Computed values

ZrTaNb (P3m1), -3.6% equibiaxial strain in (0001) by WC => calculated band gap 0.00 eV
Ru8Ga (I4/mmm) by PET-OMat-S (machine-learned potential) => energy of formation 0.05 eV per atom
Au4Ga3Bi3 (P3m1), -0.5% equibiaxial strain in (0001) by r2SCAN meta-GGA => lattice constant a 4.431 Å, lattice constant c 13.76 Å, density 11.52 g/cm³, mean distance to the nearest neighbour 2.730 Å, shortest distance from Bi to its first shell of neighbours 2.855 Å, longest distance from Bi to its first shell of neighbours 3.028 Å
Pd6PtGe4 (P3m1), using the Ni6PtGe4 cell parameters by BEEF-vdW => density of states within about 0.4 eV of the Fermi level 0.345 states/eV per atom
AgCu3Al3 (R3m) by DFT-LDA => density of states within about 0.2 eV of the Fermi level 0.302 states/eV per atom
SrLa2Se2F4 (I4/mmm) by GGA-PBEsol => density 5.947 g/cm³, mean distance to the nearest neighbour 2.633 Å, lattice constant a 4.086 Å, lattice constant c 20.05 Å, mean distance from the Se site to its 9 nearest neighbours 3.142 Å
IrNiSi (P4/nmm) by GGA-PBEsol => volume 12.2 Å³ per atom
V3Al (P4/mmm) by GGA-PBEsol => energy of formation -0.11 eV per atom
Y2Zr2O7 (C2/m) by HSE06 hybrid DFT => energy of formation -3.66 eV per atom [observed: Y2Zr2O7 (Fm-3m): formation enthalpy = -985.18 kcal/mol (298 K)]
RePd5 (Cmmm), +1.2% equibiaxial strain in (001) by r2SCAN meta-GGA => longest distance from Pd to its first shell of neighbours 2.920 Å, strain normal to the (001) plane -1.361 %
MgTaCo4Ga2 (P4/mmm), uniaxially strained by +2.25% along [110] by SevenNet-0 (machine-learned potential) => energy relative to the unstrained cell 1.163 meV/atom, uniaxial stress, positive in tension 1.242 GPa
InTe, free-standing 2D crystal by DFT-LDA => lowest optical phonon at the zone centre (negative if imaginary) 32.21 cm⁻¹
Ta4V5 (I4/mmm) by PET-OMat-S (machine-learned potential) => volume 15.7 Å³ per atom
MnCo2In3 (P4/mmm) by PBEsol+SOC => density of states within about 0.2 eV of the Fermi level 0.793 states/eV per atom, largest spin moment on one atom 3.279 μB, largest orbital moment on one atom, in size 0.033 μB
Pb2CdZnSe4 (Pm), at p = 1 GPa by HSE06 hybrid DFT => lattice constant a 6.527 Å, lattice constant b 4.175 Å, lattice constant c 9.064 Å, density 6.107 g/cm³, mean distance to the nearest neighbour 2.600 Å, shortest distance from Zn to its first shell of neighbours 2.473 Å
La2TiN2Se2 (I4/mmm) by HSE06 hybrid DFT => density 6.524 g/cm³, mean distance to the nearest neighbour 2.414 Å, lattice constant a 4.105 Å, lattice constant c 15.45 Å, mean distance from the Ti site to its 4 nearest neighbours 2.053 Å
In3GaN3Sb (P3m1) by DFT-LDA (remark: doubtful: it includes the strain energy of another functional's geometry) => energy of formation -0.12 eV per atom
HfMnRhCo (F-43m) by PET-OMat-S (machine-learned potential) (remark: without LO-TO splitting) => top optical phonon 201 cm⁻¹
RuCoNiSi6 (Imm2) by DFT-LDA (remark: doubtful: it includes the strain energy of another functional's geometry) => energy of formation -0.48 eV per atom
TiAl5TaCr2 (Cm) by optPBE-vdW => density of states within about 0.2 eV of the Fermi level 0.609 states/eV per atom
Os2Rh5Cu (I4/mmm) by DFT-LDA => density of states within about 0.4 eV of the Fermi level 1.290 states/eV per atom
In2AlP3 (C2/m) by r2SCAN meta-GGA => volume 19.8 Å³ per atom
MgNi2O4 (Cmcm) by GGA-PBEsol => net moment 0.23 μB per atom
HfRuGe (Ima2) by r2SCAN+SOC (remark: doubtful: it includes the strain energy of another functional's geometry) => energy relative to the P-62m structure -16.05 meV/atom